When ordered Cd0.2Hg0.4Zn0.4O (R3m, rhombohedral) is calculated with GGA-PBEsol (remark: without LO-TO splitting), the highest-frequency Γ mode without LO–TO splitting is 560 1/cm.

When ScRhPt2 (P4/mmm) (+1% uniaxial strain along [100]) is calculated with HISS (remark: without LO-TO splitting), the highest-frequency Γ mode without LO–TO splitting is 251 1/cm.